Calculated properties

Within GGA-PBE, PbCd$_3$Se$_2$Te$_2$ (Pm) (-0.8% biaxial strain parallel to (010)) is found to have a ΔE vs. the undeformed cell of 0.727 meV per atom and an average in-plane stress (tensile positive) of -0.361 GPa.
Hf2Si2SO7 (Cm) was studied in HSE06@PBE, where its computed minimum direct band gap equals 5.220 eV.